r2SCAN+rVV10 shifted to the HSE06 gap gives Rb2NbBr5Cl (space group I4mm) a refractive index at 589 nm (across c) of 2.01 and a refractive index at 589 nm (along c) of 2.07. r2SCAN+U predicts that MnO₅PZn (space group C2/c) has a mean electron effective mass of 1.20 m_e. r2SCAN+U+rVV10 gives Cs3LiV2Cl9 (space group C2/m) a mean electron effective mass of 14.00 m_e. r2SCAN+rVV10 gives C₁₀H₁₃BiI₂O₂ (space group C2/c) an electrons per atom (filled shells, Bi 6p) of 2.1, a band centre from the valence band top (filled shells, Bi 6p) of -2.93 eV, an electrons per atom (filled shells, O 2p) of 4.2, a band centre from the valence band top (filled shells, O 2p) of -4.90 eV, an electrons per atom (filled shells, I 5p) of 5.5 and a band centre from the valence band top (filled shells, I 5p) of -0.79 eV. DFT (r2SCAN) gives Cs3O(NO2) (space group I4cm) a distance to the next valence band of 0.05 eV. DFT (r2SCAN) predicts that Ca₃Mg₃Sr (space group Cmmm) has a colour CIELAB (L*) of 82, a colour CIELAB (a*) of 4, a colour CIELAB (b*) of 8 and a colour CIELAB (C*) of 9. DFT (r2SCAN) predicts that AsCu₄LaP₂ (space group P4/nmm) has an electrons per atom (filled shells, As 4s) of 1.6, a band centre from the Fermi level (filled shells, As 4s) of -11.94 eV, an electrons per atom (filled shells, As 4p) of 4.3, a band centre from the Fermi level (filled shells, As 4p) of -4.05 eV, an electrons per atom (filled shells, P 3p) of 3.8 and a band centre from the Fermi level (filled shells, P 3p) of -4.65 eV. r2SCAN+rVV10 predicts that CsCuS₂TeZr (space group Cmcm) has a states at the Fermi level per eV per atom of its element (Cu 3d) of 0.011, a states at the Fermi level per eV per atom of its element (Zr 4d) of 0.16, a states at the Fermi level per eV per atom of its element (Te 5s) of 0.001, a states at the Fermi level per eV per atom of its element (Te 5p) of 0.030 and a states at the Fermi level per eV per atom of its element (S 3p) of 0.011.